DFT results

[r2SCAN+rVV10] bare W(110) surface, tetrakis(dimethylamido)zirconium adsorbed on a full inhibitor layer of acetic acid (bound by AcOH → C2H3O2* + ½ H2; 7.4 per nm²), slab cell with a surface area of 1.48 nm²: shortest H–O distance between the molecule and an inhibitor (H in the molecule, O in the inhibitor) = 2.39 Å, height of the precursor Zr atom above the topmost heavy atom of the undisturbed layer = 4.4 Å, net molecular charge in the adsorbed state (Bader partitioning) = 0.01 e